{"compound": "Mn3O4", "space_group": "I41/a", "system": "neutral Mn vacancy (site 2 of 2), 28-atom cell, O-rich", "method": "DFT-PBEsol", "defect formation enthalpy ΔH_f [eV]": -2.53}
{"compound": "L21 Co2GaHf", "system": "neutral hafnium-on-gallium antisite defect, pure-element reservoirs, 32-atom supercell", "method": "DFT (LDA)", "remark": "doubtful", "defect formation enthalpy ΔH_f [eV]": 1.12}
{"compound": "F6Rb2Rh", "space_group": "P-3m1, no. 164", "system": "neutral rubidium-site vacancy, pure-element reservoirs, 27-atom supercell", "method": "DFT-PBEsol", "defect formation enthalpy ΔH_f [eV]": 4.92}
{"compound": "Al5Fe", "space_group": "I4/mcm, no. 140", "system": "neutral aluminum-on-iron antisite defect, aluminum-rich, 24 atoms/cell", "method": "PET-OMat-S (machine-learned potential)", "defect formation enthalpy ΔH_f [eV]": 0.58}
{"compound": "SnZrNb2S8", "space_group": "P3m1", "system": "neutral Nb vacancy (site 1 of 2), 48-atom cell, from the pure elements", "method": "r2SCAN+D3(BJ)-ATM", "defect formation enthalpy ΔH_f [eV]": 4.66}
{"compound": "La2Rh4Sb3Y", "space_group": "P-4m2, no. 115", "system": "neutral yttrium-on-rhodium antisite defect (site 2 of 3), pure-element reservoirs, 30-atom supercell", "method": "r2SCAN+D3(BJ)-ATM", "defect formation enthalpy ΔH_f [eV]": 0.40}
{"compound": "Ba3Cu2O9Ru", "space_group": "P-3m1, no. 164", "system": "neutral oxygen-site vacancy (next to 2 Cu), pure-element reservoirs, 30-atom supercell", "method": "DFT-PBEsol", "defect formation enthalpy ΔH_f [eV]": 0.68}
{"compound": "Cd5Hg3Se6Te2", "space_group": "P1, no. 1", "system": "neutral native mercury interstitial, pure-element reservoirs, 32-atom supercell", "method": "r2SCAN+SOC", "remark": "doubtful: it includes the strain energy of another functional's geometry", "defect formation enthalpy ΔH_f [eV]": 1.76}